DFT results

tetragonal Zr2Si (I4/mcm), sodium at the silicon position (NaSi), 1/8 substitution / HISS / near-Fermi-level density of states (DOS, window half-width ≈ 0.4 eV) 0.384 states/eV per atom